First-principles data

compound	space group	system	theory	V/N [Å3/atom]
Sc4FeAl3	P4/mmm, no. 123	+2.4% (001) biaxial strain	DFT-r2SCAN	18.5